r2SCAN meta-GGA predicts that interstitial hydrogen in amorphous indium gallium oxide (In:Ga = 1:1) (simulation cell of 180 atoms, sample ID 1) (remark: a learned potential made the glass; the activation energy is too high, to judge by measurements) has a long-range migration barrier from the deepest site (charge +1) of 1.40 eV. DD-PBE0 predicts that V_O in a-In-Ga-Zn-O (In:Ga:Zn = 2:1:3) (simulation cell of 162 atoms, sample ID 7) (remark: a learned potential made the glass; not checked against measurements) has a long-range migration barrier from the deepest site (charge +2) of 1.52 eV. r2SCAN meta-GGA predicts that hydrogen interstitial (H_i) in low-density amorphous InGaZnO4, density 4.75 g/cc (simulation cell of 168 atoms, sample ID 4) (remark: a learned potential made the glass; the activation energy is too high, to judge by measurements) has a long-range migration barrier from the deepest site (charge +1) of 1.47 eV. HSE06 hybrid DFT predicts that an O vacancy in amorphous In-Ga-Zn oxide (In:Ga:Zn = 1:3:6) (154-atom sample no. 3) (remark: a learned potential made the glass; not checked against measurements) has a long-range migration barrier from the deepest site (charge +2) of 1.52 eV. HISS gives V_O defect in amorphous In-Zn oxide, In/Zn = 1/2 (simulation cell of 156 atoms, sample ID 5) (remark: a learned potential made the glass; not checked against measurements) a long-range migration barrier from the deepest site (charge +2) of 1.32 eV. HSE06 (relaxed in HSE06) gives V_O in a-In-Ga-Zn-O (In:Ga:Zn = 1:1:2) (simulation cell of 162 atoms, sample ID 1) (remark: a learned potential made the glass; not checked against measurements; corrected for the glass's own relaxation) a long-range migration barrier from the deepest site (charge +2) of 1.36 eV. r2SCAN meta-GGA predicts that an O vacancy in amorphous In-Ga oxide (In:Ga = 1:5) (180-atom sample no. 7) (remark: a learned potential made the glass; not checked against measurements) has a long-range migration barrier from the deepest site (charge +2) of 1.37 eV. DD-PBE0 gives V_O in a-In-Ga-Zn-O (In:Ga:Zn = 3:1:1) (simulation cell of 168 atoms, sample ID 2) (remark: a learned potential made the glass; not checked against measurements) a long-range migration barrier from the deepest site (charge +2) of 1.72 eV. HSE06 (relaxed in HSE06) gives H interstitial in 2:1:2 (In:Ga:Zn) amorphous In-Ga-Zn oxide (simulation cell of 161 atoms, sample ID 7) (remark: a learned potential made the glass; the activation energy is too high, to judge by measurements) a long-range migration barrier from the deepest site (charge +1) of 1.41 eV. HSE06 hybrid DFT predicts that H interstitial in 1:2:1 (In:Ga:Zn) amorphous In-Ga-Zn oxide (sample-averaged) (remark: a learned potential made the glass; the activation energy is too high, to judge by measurements) has a long-range migration barrier from the deepest site (charge +1) of 1.38 eV. HISS gives interstitial hydrogen in amorphous indium gallium oxide (In:Ga = 1:2) (simulation cell of 180 atoms, sample ID 4) (remark: a learned potential made the glass; the activation energy is too high, to judge by measurements) a long-range migration barrier from the deepest site (charge +1) of 1.68 eV. HSE06 hybrid DFT gives an O vacancy in amorphous In-Ga-Zn oxide (In:Ga:Zn = 10:1:1) (177-atom sample no. 1) (remark: a learned potential made the glass; not checked against measurements) a long-range migration barrier from the deepest site (charge +2) of 1.37 eV. DD-PBE0 predicts that H interstitial in 1:3:2 (In:Ga:Zn) amorphous In-Ga-Zn oxide (simulation cell of 168 atoms, sample ID 6) (remark: a learned potential made the glass; the activation energy is too high, to judge by measurements) has a long-range migration barrier from the deepest site (charge +1) of 1.22 eV. HSE06 hybrid DFT gives H interstitial in 1:4:1 (In:Ga:Zn) amorphous In-Ga-Zn oxide (simulation cell of 174 atoms, sample ID 7) (remark: a learned potential made the glass; the activation energy is too high, to judge by measurements) a long-range migration barrier from the deepest site (charge +1) of 1.30 eV. r2SCAN meta-GGA predicts that H_i in amorphous Ga2O3 (simulation cell of 180 atoms, sample ID 6) (remark: a learned potential made the glass; the activation energy is too high, to judge by measurements) has a long-range migration barrier from the deepest site (charge +1) of 1.67 eV. HISS gives interstitial hydrogen in amorphous gallium zinc oxide (Ga:Zn = 1:2) (simulation cell of 156 atoms, sample ID 7) (remark: a learned potential made the glass; the activation energy is too high, to judge by measurements) a long-range migration barrier from the deepest site (charge +1) of 1.63 eV.